DFT results

Compound  Space group  Case  Theory  Remark  Density of states N(E) averaged over approximately EF ± 0.2 eV [states/eV per atom]
GaZnMg4  P4/mmm  (110) slab, 6.9 Å film  HSE  doubtful  0.405